Within HLE17, Cu2NiSiO4 (P2/m) (+1.6% uniaxial strain along [001]) is found to have a net magnetization of 0.25 μB/atom.
Cd3HgMn2Te6 (P3m1) (on the lattice of Cd3HgZn2Te6) was studied in DFT-r2SCAN, where its net magnetization equals 0.83 μB/atom.
Within DFT-r2SCAN, In2MnZnF6 (Fm-3m) (+2% biaxial strain in the (110) plane) is found to have a net magnetization of 0.50 μB/atom.
Co3RuGeSi3 (R3) was studied in r2SCAN+rVV10, where its net magnetization equals 0.15 μB/atom.
Within DFT-PBEsol, NiMoO3 (R-3) (+2% biaxial strain in the (0001) plane, other dimensions held) is found to have a net magnetization of 0.20 μB/atom.
Ir2Ni (P-3m1) (-1% uniaxial strain along [11-20]) was studied in DFT (LDA), where its net magnetization equals 0.00 μB/atom.
TiAlO3 (R-3) (+0.5% biaxial strain in the (0001) plane) was studied in DFT-PBEsol, where its net magnetization equals 0.20 μB/atom.
Within DFT-HSE06, Y6CrIn2N3 (C2/m) is found to have a net magnetization of 0.43 μB/atom.
Dy2CuAu (Fm-3m) (+4.5% shear strain between [110] and [001]) was studied in DFT-PBEsol, where its net magnetization equals 2.36 μB/atom.
SrIrFeB2 (I-4m2) was studied in r2SCAN+rVV10, where its net magnetization equals 0.22 μB/atom.
Mn2SnNi9 (P-3m1) was studied in optB88-vdW, where its net magnetization equals 0.80 μB/atom.
TaIrCoAl (R3m) (-1% biaxial strain in the (110) plane) was studied in DFT-HSE06, where its net magnetization equals 0.00 μB/atom.
Cs2Mn4Se3S (Amm2) was studied in DFT-PBEsol (remark: not the ground state), where its net magnetization equals 0.56 μB/atom.
CoMn3B2 (Fmm2) was studied in DFT-PBEsol, where its net magnetization equals 0.40 μB/atom.
CoPt4Zn (P4/mmm) was studied in DFT-r2SCAN, where its net magnetization equals 0.47 μB/atom.
Sr2Mn2OTe2F2 (I4/mmm) was studied in sX-LDA, where its net magnetization equals 0.00 μB/atom.
B2 CoHf (on the lattice of CoIn) was studied in HISS, where its net magnetization equals 0.50 μB/atom.
CaMo2O4 (I41/amd) (+3.6% uniaxial strain along [100]) was studied in r2SCANh, where its net magnetization equals 0.00 μB/atom.
Within TASK, HfRh2Co (P4/mmm) is found to have a net magnetization of 0.61 μB/atom.
FeNi2Te3 (R-3c) was studied in PBEsol+SOC, where its net magnetization equals 0.36 μB/atom.
γ-Ni2SiO4 was studied in DD-r2SCANH, where its net magnetization equals 0.57 μB/atom.
BaMn2PbGe (Cmcm) was studied in DFT-r2SCAN (remark: not the ground state), where its net magnetization equals 1.60 μB/atom.
CaCrOS (Cmc21) was studied in AM05, where its net magnetization equals 0.00 μB/atom.
Within DFT-PBEsol, NiSbO2 (C2221) (+3% uniaxial strain along [100]) is found to have a net magnetization of 0.27 μB/atom.
Within BLYP+U, Gd2BiO2 (I4/mmm) (+1% biaxial strain in the (001) plane) is found to have a net magnetization of 2.80 μB/atom.
magnesiocoulsonite (MgV2O4) was studied in MS-B86bl (remark: not the ground state), where its net magnetization equals 0.57 μB/atom.
Within DFT-PBEsol, NiV (Pm-3m) is found to have a net magnetization of 0.56 μB/atom.
Within DFT-PBEsol, Co3PtN (Pm-3m) (-1% biaxial strain in the (001) plane) is found to have a net magnetization of 0.99 μB/atom.
FeCu4S4 (I-42m) (at 3 GPa) was studied in DFT-r2SCAN, where its net magnetization equals 0.44 μB/atom.
VZn3 (P63/mmc) was studied in HSEsol, where its net magnetization equals 0.35 μB/atom.
FeMn4 (I4/m) was studied in r2SCAN+SOC, where its net magnetization equals 0.00 μB/atom.
YMoGe (P4/nmm) (on the lattice of YTaGe) was studied in DFT-PBEsol, where its net magnetization equals 0.05 μB/atom.